Computed values

Formula & Symmetry & Case & Functional & Remark & Result \\
\hline
initially adsorbate-free CoSi2(111) with an outermost Si-Co-Si trilayer, bearing 12.8 adsorbed N atoms per nm² & - & 1.10 nm² cell & r2SCAN+rVV10 & a rebuilt layer, which a real surface needn't reach & WF 4.82 eV; work function change relative to the unmodified surface -0.51 eV \\
4H-SiC & P63mc & P on Si's site next to a vacancy of Si, on the hexagonal site of Si and the quasi-cubic site of Si, net spin 1 μB at charge -2 and 0 μB at charge -3 & HSE & the carrier changes its orbital on the way; such barriers missed their lab check, and real ones can be far lower & classical activation energy for electron capture at charge -2, from the CC diagram 0.00 eV; Marcus electron-capture barrier, q = -2 0.00 eV \\
bare Pt(111) & - & ordered monolayer of the amine C6H7N (R-NH2 → RNH2*, R = phenyl), 4.28 molecules per nm², 2 per cell & r2SCAN+rVV10 on rev-vdW-DF2 geometries & not checked against measurements & Φ_bare 5.84 eV \\
adatom-bearing Mo(110) & - & added Mo atom (originally bonded to 4 Mo) carrying 3 hfac, 1.75 nm² cell & r2SCAN+rVV10 & a state may be metastable; crowded by its periodic images & number of remaining Mo–surface bonds 4 \\
HfO2-covered Si(001) & - & O atom (bonded to 4 Hf at 2.04 to 2.41 Å; 2.6 Å from the defect's centre; 3.4 Å into the amorphous HfO2 from the interface) at an O vacancy (charge 0; 2.7 Å into the amorphous HfO2 from the interface) in a stack & PBEsol ΔSCF on HSE06 geometries & atoms' shifts narrowly missed their lab check; one small model of the interface & O 1s binding energy shift with respect to the same atom without the defect 0.01 eV; O 1s chemical shift due to initial-state effects, relative to the same atom in the defect-free system 0.12 eV; final-state contribution to the O 1s core-level shift relative to the same atom without the defect -0.11 eV \\
loss of one H atom from adsorbed CH3CH(CH3)OH to the Ir(111) surface, leaving CH3C(CH3)OH* and H*, at a PF3 precoverage of 2.9 per nm² & - & 1.03 nm² cell & optB88-vdW//rev-vdW-DF2 & the same calculation in rev-vdW-DF2 missed its lab check on clean surfaces' barriers & ETS − EIS, with the adsorbed reactant as initial state 0.79 eV; transition-state energy relative to that on the clean surface, both referenced to the gas phase -0.24 eV \\
hafnon (hafnium(IV) silicate) & - & Si_Hf–Si_Hf center, charge +3, spin 3/2, about C1 symmetry, nucleus: Hf with 8 O at 2.04 to 2.33 Å, 4.05 Å from the atom with the most spin & PBEsol on HSE06 geometries & - & spin-up minus spin-down electron count in the atom's Voronoi cell -0.017 electrons \\
gaseous TiCl3(StBu) & - & name: (tert-butanethiolato)trichlorotitanium & binary-encounter-Bethe (BEB) theory on G0W0 levels//ωB97X-D3(BJ) & not checked against measurements & maximum total EI cross section 28.9 Å²; position of the maximum in the electron ionisation cross-section 70 eV \\